{"formula": "Ba4In4As3P", "sg": "Pm", "xc": "HSE06", "calculated E_gap [eV]": 0.0}